DFT results

DFT (PBEsol) gives Ga3NPAs [Cm] (+0.5% biaxial strain in the (001) plane) a lattice parameter a of 12.28 angstrom, a lattice parameter b of 3.693 angstrom, a unit cell dimension c of 10.27 angstrom, a crystallographic density Dx of 5.176 g/cc, an average distance from each atom to its closest neighbor of 2.116 angstrom and a d_min(P–first shell) of 2.329 angstrom.
DFT (PBEsol) predicts that GaAl2P3 [I-4m2] (+2% biaxial strain in the (100) plane) has a directionally averaged hole effective mass (harmonic mean) of 0.294 m_0, an elastic strain energy of 8.746 meV atom⁻¹ and a half-trace of the in-plane stress tensor (compression negative) of 3.443 GPa.